{"formula": "dissociative electron attachment to gas-phase GeHBr yielding GeBr⁻ + H", "xc": "ωB97M-V//ωB97X-D3(BJ)", "remark": "not checked against measurements", "thermochemical onset at 0 K [eV]": 1.43}
{"formula": "gas-phase dissociative electron attachment e⁻ + SnMeCl → SnMe⁻ + Cl", "xc": "r2SCAN-D4//ωB97X-D3(BJ)", "remark": "not checked against measurements", "thermochemical onset at 0 K [eV]": 2.98}
{"formula": "gas-phase dissociative electron attachment e⁻ + TiEtCl3 → TiCl3 + C2H5⁻", "xc": "CCSD(T)//ωB97X-D3(BJ)", "remark": "not checked against measurements; some of this molecule's thresholds have a large triples correction", "thermochemical onset at 0 K [eV]": 2.53}
{"formula": "the gas-phase dissociative ionization e⁻ + BCl(NH2)2 → BCl(NH2)⁺ + NH2 + 2 e⁻", "xc": "PBE0-D3(BJ)//ωB97X-D3(BJ)", "remark": "not checked against measurements", "thermochemical onset at 0 K [eV]": 12.29}